Computed values

According to PET-OMat-S (machine-learned potential), PbCd3SeTe3 [Pmm2] (+1% biaxial strain in the (001) plane) has a volume of 38 Å³/atom.